crystal	space group	system	theory	result
O5TiW	#38	(100)-plane biaxial strain: -3%	PBE	volume 13 Å³ per atom
Ge2SiSn	#115	-	r2SCAN	volume 25 Å³ per atom
AgCu2Rh	#25	-	PET-OMat-S (machine-learned potential)	lowest optical phonon at the zone centre (negative if imaginary) 88.65 cm⁻¹
CdO6Si2Zn	#146	-	PBEsol	volume 10 Å³ per atom
Al4Sn	#166	-	PBE	volume 19 Å³ per atom
germanium(II) oxide (GeO)	-	sheet	PBE	mean distance to the nearest neighbour 1.928 Å; height between the outermost atoms 2.413 Å; lattice constant a 3.234 Å; mean distance from the Ge site to its 5 nearest neighbours 2.256 Å
orthorhombic cesium lead tribromide	-	-	PBE	calculated smallest direct gap 2.954 eV
CdTe2Zn	#31	(001)-plane biaxial strain: +2%	bond-order (force field)	volume 31 Å³ per atom